Computed values

DFT-r2SCAN predicts that ordered Sn₀.₁₂₅Si₀.₃₇₅Ge₀.₅ in Amm2, No. 38 ((001) plane strained biaxially by -1.2%) has an energy relative to the unstrained structure of 3.224 meV per atom and a mean in-plane normal stress in the tension-positive convention of -1.787 GPa.

DFT-PBE predicts that ScAl3O6 in Cm (on the lattice of GaAl3O6) has a calculated band gap E_g of 4.33 eV.

DFT-PBEsol predicts that NbMoN₂ in Pmm2, No. 25 has a ρ of 8.765 g/cc, a mean distance to the closest neighbouring atom of 2.188 Å, a cell parameter a of 2.838 Å, a lattice constant b of 2.891 Å, a c lattice constant of 5.008 Å and a mean distance d_avg of the 6 nearest atoms from the Nb site of 2.196 Å.

DFT-PBE gives CaSO₄ (calcium sulphate) in Pmn2₁, No. 31 a ρ of 2.739 g/cc, a mean distance to the closest neighbouring atom of 1.628 Å, a cell parameter a of 6.823 Å and a mean distance d_avg of the 6 nearest atoms from the Ca site of 2.416 Å. In experiments on CaSO4 (anhydrite, Cmcm), the density is 2.98 g/cm³ (specific gravity).